Computed values

At the r2SCAN+rVV10 level, trigonal InBNP [P3m1] shows a near-Fermi-level density of states (DOS, window half-width ≈ 0.2 eV) of 0.186 states/eV per atom and a mean carrier speed at the Fermi energy of 9.991 10⁵ m/s.
According to rSCAN, tetragonal RbAgCl₂ [P4/mmm] has a calculated smallest valence-to-conduction band gap at the same k-point of 2.917 eV.
At the MACE-MPA-0 (machine-learned potential) level, GdPtSn2 [P4/mmm] shows a bulk modulus B0 of 82 GPa.
According to DFT-PBEsol, tetragonal Cs₂Ge₂Cl₃I₃ [P4̄m2] has a mean atomic volume of 35 Å3/atom.